## diamond cubic Si (space group Fd-3m), As on Si's site next to Te on Si's site, net spin 1 μB at charge +2 and 0 μB at charge +1
HISS results
remark: it has rearranged away from the named sites; the pair isn't bound at some charges; this method missed its lab check
(+2/+1) CTL above the VBM: 0.29 eV
(+2/+1) CTL below the CBM: 1.13 eV

## w-aluminium nitride, native N interstitial (N(i)), μ_tot(q = +1) = 2 μB, μ_tot(q = 0) = 1 μB
HSE results
(+1/0) CTL above the VBM: 2.22 eV
(+1/0) CTL below the CBM: 3.38 eV

## 4H-carborundum, defect pair of substitutional Be on the Si site and substitutional S on the C site (Be(Si)–S(C)), most stable geometry for each charge state
HSE results
remark: not checked against measurements
(+1/0) CTL above the VBM: 0.09 eV
linear pressure coefficient of ε(+1/0) − E_VBM: -4 meV/GPa
d[EC − ε(+1/0)]/dP: 6 meV/GPa

## tetragonal BaO3Ti (space group P4mm), potassium substitutional on titanium
DD-RSH-CAM results
remark: the perfect host is probably unstable at 0 K
(+1/-3) CTL above the VBM: 1.54 eV
(+1/-3) CTL below the CBM: 2.78 eV

## additional iridium atom in the amorphous GeSe2 matrix, mean over the most stable site of each cell
r²SCAN+rVV10 on r²SCAN geometries results
remark: not checked against measurements; a learned potential made the glass; the guest binds to a flaw of the glass in some cells
(+1/0) CTL above the VBM: 0.52 eV
(0/-1) CTL above the VBM: 0.62 eV

## α-Al2O3 (space group R-3c), C on O's site, net spin 0 μB at charge +6 and 1 μB at charge +5, in a metastable form at charge +6
HSE results
remark: it has rearranged away from the named sites; one charge is never the lowest (negative U); the same atoms are lower as another defect; an unsure charge correction
(+6/+5) CTL above the VBM: 1.05 eV
(+6/+5) CTL below the CBM: 7.07 eV

## diamond-cubic germanium, substitutional Se impurity (Se(Ge)), most stable geometry for each charge state
DD-r²SCAN results
(+2/+1) CTL above the VBM: 0.13 eV
linear pressure coefficient of ε(+2/+1) − E_VBM: 7 meV/GPa
d[EC − ε(+2/+1)]/dP: 41 meV/GPa
observed: Ge (Fd-3m): defect level above the valence band = 0.22 eV (single crystal, for Se, double donor, singly ionised Se+ level, Fermi level spectroscopy)

## inverse spinel dizinc stannate (space group P4122, #91), F interstitial (F(i))
DD-RSH-CAM results
remark: a lower state may be missing; the host's gap may be too wide; the guest may have taken a host atom's site; this method missed its lab check
(+2/+1) CTL above the VBM: 2.11 eV
(+2/+1) CTL below the CBM: 2.67 eV
(+1/-1) CTL above the VBM: 2.90 eV
(+1/-1) CTL below the CBM: 1.88 eV

## N on Te's site beside N on Te's site in the same plane in free-standing monolayer 2H-MoTe2
r²SCAN+rVV10 results
remark: such values missed their lab check
(+1/0) CTL above the VBM: -0.16 eV
(+1/0) CTL below the CBM: 1.33 eV
defect level ε(+1/0) with respect to the vacuum level: -5.23 eV
(0/-1) CTL above the VBM: 0.78 eV
(0/-1) CTL below the CBM: 0.40 eV
defect level ε(0/-1) with respect to the vacuum level: -4.30 eV

## MgZnSe2 (space group P-4m2, #115), Ti interstitial (Ti(i)), chemically ordered alloy
HSE results
remark: a lower state may be missing; less sure for a partly filled d or f shell; the host's gap may be too narrow; this method missed its lab check
(+2/+1) CTL above the VBM: 1.89 eV
(+2/+1) CTL below the CBM: 1.06 eV

## beta-gallia (space group C2/m, #12), substitutional Ir on the Ga site (Ir(Ga)), Ga site in a shell of 6 O, mean radius 2.00 Å, charge states +2 and +1 with net moments of 2 μB and 1 μB respectively
HSE results
(+2/+1) CTL above the VBM: 1.07 eV
(+2/+1) CTL below the CBM: 3.14 eV

## α-quartz silicon dioxide (space group P3221, #154), defect pair of substitutional F on the O site and substitutional Ge on the Si site (F(O)–Ge(Si)), most stable geometry for each charge state
DD-r²SCAN results
remark: not checked against measurements
(+1/0) CTL above the VBM: 5.90 eV
linear pressure coefficient of ε(+1/0) − E_VBM: 140 meV/GPa
d[EC − ε(+1/0)]/dP: -11 meV/GPa

## C (space group Fd-3m), Sn on C's site next to a vacancy of C, net spin 2 μB at charge 0 and 1 μB at charge -1
r²SCAN results
remark: this method missed its lab check
(0/-1) CTL above the VBM: 1.86 eV
(0/-1) CTL below the CBM: 2.50 eV

## ZrSiO4 (space group I41/amd), Na on Zr's site
HSE results
remark: the host's gap may be too narrow
(+1/-1) CTL above the VBM: 1.01 eV
(+1/-1) CTL below the CBM: 5.45 eV
(-1/-3) CTL above the VBM: 1.54 eV
(-1/-3) CTL below the CBM: 4.91 eV

## rutile (titania), substitutional Mn on the Ti site (Mn(Ti)), μ_tot(q = -1) = 4 μB, μ_tot(q = -2) = 5 μB
r²SCAN results
remark: depends on the cell's size; this method missed its lab check
(-1/-2) CTL above the VBM: 1.91 eV
(-1/-2) CTL below the CBM: 0.31 eV

## ZB indium(III) phosphide, In on the P site (In(P)), μ_tot(q = -1) = 1 μB, μ_tot(q = -2) = 0 μB
HSE results
(-1/-2) CTL above the VBM: 1.29 eV
(-1/-2) CTL below the CBM: 0.06 eV

## Br adatom on free-standing monolayer 2H-MoSe2
rev-vdW-DF2 results
remark: such values missed their lab check
(+1/0) CTL above the VBM: -0.15 eV
(+1/0) CTL below the CBM: 1.64 eV
defect level ε(+1/0) with respect to the vacuum level: -5.68 eV
(0/-1) CTL above the VBM: 0.67 eV
(0/-1) CTL below the CBM: 0.82 eV
defect level ε(0/-1) with respect to the vacuum level: -4.86 eV

## interstitial Ni in a-C:H (36 at.% H), mean over the most stable site of each cell
r²SCAN results
remark: not checked against measurements; the glass is a bond-switching model
(+1/0) CTL above the VBM: 0.10 eV
(0/-1) CTL above the VBM: 2.40 eV

## hafnium zirconate (HfZrO4) (space group Pc, #7), substitutional Sr on the Hf site (Sr(Hf)), μ_tot(q = +2) = 2 μB, μ_tot(q = +1) = 1 μB
r²SCAN results
remark: the same atoms are lower as another defect; the host itself traps this carrier about as well; this method missed its lab check
(+2/+1) CTL above the VBM: 0.01 eV
(+2/+1) CTL below the CBM: 4.45 eV

## rhombohedral lanthanum aluminum oxide (space group R-3c, #167), defect pair of substitutional Sr on the La site and the H interstitial (Sr(La)–H(i)), most stable geometry for each charge state
HSE results
remark: the pair may not be bound; not checked against measurements
(0/-2) CTL above the VBM: 4.49 eV

## an extra Mo atom in amorphous Y2Si2O7, mean over cells' lowest sites
PBEsol on r²SCAN geometries results
remark: not checked against measurements; a learned potential made the glass
(+5/+4) CTL above the VBM: 0.73 eV
(+4/+3) CTL above the VBM: 1.55 eV
(+3/+2) CTL above the VBM: 2.22 eV
(+2/+1) CTL above the VBM: 2.43 eV
(+1/0) CTL above the VBM: 3.10 eV

## cubic zinc(II) sulfide, S on the Zn site (S(Zn)), μ_tot(q = +2) = 0 μB, μ_tot(q = +1) = 1 μB
HSE results
remark: the spin is unsure
(+2/+1) CTL above the VBM: 0.25 eV
(+2/+1) CTL below the CBM: 3.12 eV

## A-type lanthanum(III) oxide, substitutional Ni on the La site (Ni(La)), μ_tot(q = 0) = 3 μB, μ_tot(q = -1) = 2 μB
HISS results
remark: this method missed its lab check
(0/-1) CTL above the VBM: 1.87 eV
(0/-1) CTL below the CBM: 4.02 eV

## Al7BN8 (space group Cm), interstitial Fe, an ordered alloy
r²SCAN with HSE06 band edges results
remark: a lower state may be missing; less sure for a partly filled d or f shell; the host's gap may be too narrow
(+2/+1) CTL above the VBM: 1.85 eV
(+2/+1) CTL below the CBM: 3.23 eV
(+1/0) CTL above the VBM: 2.76 eV
(+1/0) CTL below the CBM: 2.33 eV
(0/-1) CTL above the VBM: 4.23 eV
(0/-1) CTL below the CBM: 0.85 eV